DFT results

At the PET-OMat-S (machine-learned potential) level, Pt3Pd4 (space group R3) shows a lowest optical phonon at the zone centre (negative if imaginary) of 95.91 cm⁻¹.

At the GGA-PBEsol level, HfTi3N2 (space group P4mm) shows a volume of 12.8 Å³/atom.